DFT results

With DFT (PBEsol), we obtain for monoclinic BaSr₂Te₃ (space group C2/c, No. 15) (remark: doubtful) an effective mass of electrons of 0.35 m0. Calculations on hexagonal YHBrI (space group P6₃mc, No. 186) with DFT-LDA yield an effective mass of electrons of 0.80 m0. With DFT (PBEsol), we obtain for Cu4ICl3 (space group P-43m) an effective mass of electrons of 0.19 m0. Calculations on Mg5ZnGe3O12 (space group P1) with DFT (PBEsol) yield an effective mass of electrons of 0.38 m0. Calculations on rhombohedral ordered Ba₀.₅Sr₀.₅TiO₃ (space group R3m, No. 160) with DFT-LDA yield an effective mass of electrons of 0.58 m0. With r2SCAN+D3(BJ), we obtain for a sheet of AgP2BiSe6 (space group R-3) (2 layers) (remark: doubtful) an effective mass of electrons of 0.23 m0. With HSE06+D3, we obtain for a freestanding sheet of 3R-Lu₂CCl₂ (2-layer stack) an effective mass of electrons of 0.34 m0. With DFT (PBEsol), we obtain for monoclinic Pt₃Zn₂O₈ (space group C2/m, No. 12) (remark: doubtful) an effective mass of electrons of 1.06 m0. With mBEEF, we obtain for trigonal YTlGeBr₆ (space group P312, No. 149) an effective mass of electrons of 1.91 m0. Calculations on triclinic ordered Mg₀.₂Cd₀.₆Hg₀.₂Se₀.₂Te₀.₈ (space group P1, No. 1) with r2SCAN meta-GGA yield an effective mass of electrons of 0.10 m0. With r2SCAN+SOC, we obtain for trigonal Y₂ScN₃ (space group P3̄m1, No. 164) an effective mass of electrons of 0.21 m0. Calculations on a freestanding sheet of monoclinic SbSeCl (space group P2₁/m, No. 11) (1 layer thick) with EV93 yield an effective mass of electrons of 0.32 m0. Calculations on a freestanding sheet of monoclinic CuSe₂Cl (space group P2₁/c, No. 14) (1 layer thick) with DFT-LDA yield an effective mass of electrons of 1.08 m0. Calculations on hexagonal Ca₉TeSe₂C₉ (space group P6̄2m, No. 189) with rSCAN (remark: doubtful) yield an effective mass of electrons of 1.24 m0. Calculations on a freestanding sheet of monoclinic InSbS (space group C2/m, No. 12) (2-layer stack) with rVV10 yield an effective mass of electrons of 0.20 m0. Calculations on tetragonal MgCuAgTiS₄ (space group I4̄, No. 82) with DFT (PBEsol) yield an effective mass of electrons of 0.92 m0. With rVV10, we obtain for a freestanding sheet of monoclinic ordered MoSe₀.₅Te₁.₅ (space group Cm, No. 8) (1 layer thick) an effective mass of electrons of 0.66 m0. Calculations on monoclinic ordered W₀.₅Mo₀.₅O₃ (space group Pm, No. 6) with r2SCAN+rVV10 (remark: doubtful) yield an effective mass of electrons of 0.82 m0. With HLE16, we obtain for orthorhombic InGa₂P₂Sb (space group Imm2, No. 44) an effective mass of electrons of 0.06 m0. Calculations on trigonal LaPtSbO₆ (space group P312, No. 149) with DFT (PBEsol) (remark: doubtful) yield an effective mass of electrons of 1.53 m0. Calculations on hexagonal LaLuO₃ (space group P6₃/mmc, No. 194) with r2SCAN meta-GGA yield an effective mass of electrons of 0.44 m0. With DFT (PBEsol), we obtain for monoclinic Ba₃Sr₃TiO₈ (space group C2/m, No. 12) (remark: doubtful: two programs disagree under PBEsol) an effective mass of electrons of 0.60 m0. With rVV10, we obtain for SbTeCl (space group P3m1) an effective mass of electrons of 0.15 m0. With DFT (PBEsol), we obtain for orthorhombic ordered Cd₀.₂Hg₀.₂Zn₀.₆Se (space group Imm2, No. 44) an effective mass of electrons of 0.05 m0. With PBEsol+D3, we obtain for trigonal CaMg₂S₃ (space group P3̄m1, No. 164) an effective mass of electrons of 0.47 m0. Calculations on rhombohedral ordered Cs₀.₂₅Rb₀.₇₅ScS₂ (space group R3m, No. 160) with r2SCAN+rVV10 yield an effective mass of electrons of 0.74 m0. Calculations on triclinic As₂OS₂ (space group P1, No. 1) with r2SCAN-L yield an effective mass of electrons of 0.43 m0. Calculations on orthorhombic Sr₂CdO₃ (space group Immm, No. 71) with sX-LDA yield an effective mass of electrons of 0.33 m0. With DFT (PBEsol), we obtain for orthorhombic Zn₂InAsN₄ (space group Pmn2₁, No. 31) an effective mass of electrons of 0.13 m0. With AM05, we obtain for tetragonal Rb₂PdH₄ (space group I4/mmm, No. 139) an effective mass of electrons of 0.83 m0. With optB88-vdW, we obtain for monoclinic ordered Ba₀.₅Ca₁.₅ZnNSb (space group Pm, No. 6) (remark: doubtful: the gap is so narrow that the bands may be inverted) an effective mass of electrons of 0.82 m0. Calculations on orthorhombic KNaPdS₂ (space group Cmc2₁, No. 36) with DFT-LDA yield an effective mass of electrons of 0.68 m0.